Calculated properties

rev-vdW-DF2 predicts that the band of the antisymmetric N-H stretch of NH2 bonded to Mo (mixed with the antisymmetric N-H stretch of weakly hydrogen-bonded NH2 bonded to Si; one mode per cell) at the reacting site after the step N-MoF5* + NH3 → N-MoF4(NH2)* + HF (earlier: MoF6 binds at N-H and loses F as HF; one surface proton had also moved) on β-Si3N4(0001) with surface densities of 6.0 nm⁻² for NH2 and 6.0 nm⁻² for NH (slab model with a cell area of 1.5 nm²) (remark: not checked against measurements; the product may have lower forms) has a surface-normal component of the infrared intensity per cell of 5.2 km/mol.

DFT (PBEsol) gives the band of the Hf-O stretch of OH bonded to Hf (mixed with the motion of the slab's own bonds; the highest in wavenumber of 3 such; one mode per cell) at the reacting site before the step Hf-O-H* + ZnEt2 → Hf-O-ZnEt* + C2H6 (earlier: HfCl4 binds at O-H and loses Cl as HCl, then H2O replaces the grafted group's Cl with OH, releasing HCl (three times)) on α-cristobalite SiO2(101) with 4.9 single silanols per nm² (1.6 nm² cell) (remark: not checked against measurements; less sure, as it couples to atoms that were held) a surface-normal component of the infrared intensity per cell of 81 km/mol.

DFT (PBEsol) predicts that the band of the scissor of PH2 bonded to Ge (one mode per cell) at the reacting site after the step PH3(g) → PH2* + H* (at two bonded surface atoms (bare Ge and bare Ge)) on Ge(110) surface with all other sites capped by H (slab model with a cell area of 1.4 nm²) (remark: not checked against measurements; another conformer than in r2SCAN+rVV10; the product may have lower forms) has a surface-normal component of the infrared intensity per cell of 0.4 km/mol.

DFT (PBEsol) predicts that the band of the antisymmetric deformation of CH3 bonded to three Mo (the higher in wavenumber of 2 such; one mode per cell) at the reacting site before the step Me* → CH2* + H* (earlier: Me is adsorbed alone) on uncovered (110) face of molybdenum (slab model with a cell area of 1.1 nm²) (remark: not checked against measurements) has a surface-normal component of the infrared intensity per cell of 0.0 km/mol.

DFT (PBEsol) gives the band of the C-C stretch of CH3 bonded to C (mixed with the rock of CH3 bonded to C; the higher in wavenumber of 2 such; 3 modes per cell) at the reacting site after the step Si-H* + Hf(NEtMe)4 → Si-Hf(NEtMe)3* + HNEtMe on Si0.5Ge0.5(100)-(2×1), with one H on each dimer atom (1.2 nm² cell) (remark: not checked against measurements; one random arrangement of the alloy; the product may have lower forms) a surface-normal component of the infrared intensity per cell of 0.8 km/mol.

rev-vdW-DF2 predicts that the band of the bend of CH bonded to two C and W (mixed with the C-C stretch of CH bonded to two C and W; bend of CH bonded to two C and two W; the 3rd highest in wavenumber of 7 such; one mode per cell) at the reacting site after the step aniline → NHPh* + H* (aniline dissociates at a bond to H) on uncovered (110) face of tungsten (slab model with a cell area of 1.1 nm²) (remark: not checked against measurements; the product may have lower forms) has a surface-normal component of the infrared intensity per cell of 0.1 km/mol.

DFT (PBEsol) predicts that the band of the Al-N stretch of NH2 bonded to Al (one mode per cell) on (NH2 + H)/AlN(10-10) at full coverage (one NH2 atop each surface Al, one H atop each surface N) (slab model with a cell area of 0.9 nm²) (remark: not checked against measurements; rough, from few k-points) has a per-cell infrared absorption intensity summed over x and y in the surface plane of 370 km/mol.

DFT (PBEsol) gives the band of the rock of CH3 bonded to C (mixed with the C-C stretch of CH3 bonded to C; one mode per cell) at the reacting site after the step EtSH → SEt* + H* (EtSH dissociates at a bond to H) on bare Cu(111) (0.9 nm² cell) (remark: not checked against measurements; the product may have lower forms) a surface-normal component of the infrared intensity per cell of 2.7 km/mol.

rev-vdW-DF2 predicts that the band of the skeletal bend at N bonded to two C and two Ga (mixed with the Ga-N stretch of N bonded to two C and two Ga; skeletal bend at Ga bonded to N and three O; one mode per cell) at the reacting site after the step SiMe3(NMe2) → SiMe3* + NMe2* on bare β-Ga2O3(010) (1.4 nm² cell) (remark: not checked against measurements; the product may have lower forms) has a surface-normal component of the infrared intensity per cell of 15 km/mol.

DFT (PBEsol) gives the band of the symmetric C-H stretch of CH3 bonded to Si (3 modes per cell) at the reacting site after the step O-H* + SiMe3(NMe2) → O-SiMe3* + HNMe2 on amorphous InGaZnO4 with a surface OH density of 6.9 nm⁻² (slab model with a cell area of 1.2 nm²) (remark: not checked against measurements; one small patch, and a learned potential made the glass; the product may have lower forms) a surface-normal component of the infrared intensity per cell of 4.1 km/mol.

r2SCAN+rVV10 predicts that the band of the up-and-down vibration of H bonded to three Rh (one mode per cell) at the reacting site before the step C5H5* + H* → CpH (earlier: CpH dissociates at a bond to H) on uncovered (111) face of rhodium (slab model with a cell area of 1.0 nm²) (remark: not checked against measurements) has a surface-normal component of the infrared intensity per cell of 0.4 km/mol.

DFT (PBEsol) gives the band of the bend of CH bonded to two C and Ru (the 6th highest in wavenumber of 7 such; 4 modes per cell) at the reacting site after the step RuCp2 → Ru(C5H5)* + C5H5* on Ru(0001) with 0.25 ML of O in hcp hollows, (2×2) (slab model with a cell area of 1.0 nm²) (remark: not checked against measurements; the product may have lower forms) a surface-normal component of the infrared intensity per cell of 0.3 km/mol.

DFT (PBEsol) predicts that the band of the Si-Si stretch of SiH3 bonded to Si (mixed with the Si-Si stretch of SiH2 bonded to two Si; motion of the slab's own bonds; one mode per cell) at the reacting site before the step Si2H5* → SiH* + SiH4(g) (at two bonded surface atoms (Si-Si2H5 and Si-H)) on Si(110) surface with all other sites capped by H (slab model with a cell area of 1.3 nm²) (remark: not checked against measurements; less sure, as it couples to atoms that were held) has a surface-normal component of the infrared intensity per cell of 0.4 km/mol.

DFT (PBEsol) predicts that the band of the symmetric Si-C stretch of CH3 bonded to Si (one mode per cell) at the reacting site before the step O-SiMe3* + TiCl4 → O-TiCl3* + SiMe3Cl (earlier: SiMe3(NMe2) binds at O-H and loses NMe2 as HNMe2) on surface-hydroxylated α-Al2O3(0001) with bridge-bonded OH at an areal density of 15.3 nm⁻² (slab model with a cell area of 1.4 nm²) (remark: not checked against measurements; rough, from few k-points) has a per-cell infrared absorption intensity summed over x and y in the surface plane of 46 km/mol.

DFT (PBEsol) gives the band of the C-C stretch of CH3 bonded to C (mixed with the rock of CH3 bonded to C; skeletal bend at S bonded to C and two Hf; the higher in wavenumber of 2 such; one mode per cell) at the reacting site after the step OH* + EtSH → SEt* + H2O on hydroxylated monoclinic HfO2(-111), with 2.3 terminal OH and 2.3 bridging OH per nm² (1.3 nm² cell) (remark: not checked against measurements; the product may have lower forms; rough, from few k-points) a per-cell infrared absorption intensity summed over x and y in the surface plane of 1.2 km/mol.

DFT (PBEsol) predicts that the band of the symmetric Co-Mo stretch of Mo bonded to three Cl, five Co and O (mixed with the motion of the slab's own bonds; one mode per cell) at the reacting site after the step MoOCl4 → MoOCl3* + Cl* on uncovered (0001) face of cobalt (slab model with a cell area of 0.8 nm²) (remark: not checked against measurements; the product may have lower forms; less sure, as it couples to atoms that were held) has a surface-normal component of the infrared intensity per cell of 0.0 km/mol.